Calculations on Hf2GaAl5 (space group Pbam) with DFT-r2SCAN yield an imaginary part of the interband dielectric function at 0.5 eV of 51, an imaginary part of the interband dielectric function at 0.75 eV of 50, an imaginary part of the interband dielectric function at 1 eV of 24, an imaginary part of the interband dielectric function at 1.25 eV of 17, an imaginary part of the interband dielectric function at 1.5 eV of 13 and an imaginary part of the interband dielectric function at 2 eV of 11.

With DFT-r2SCAN, we obtain for La2NiAu (space group Pmc21) an intraband plasma frequency of 2.97 eV, a r.m.s. Fermi speed of 3.05 ×10⁵ m/s, a product of electrical resistivity ρ and carrier mean free path λ of 18.7 ×10⁻¹⁶ Ω m², a ħω_p,min of 2.77 eV, a largest principal plasma frequency of 3.11 eV and a product of bulk resistivity and mean free path (ρ0λ) along the optimal axis of 18.1 ×10⁻¹⁶ Ω m².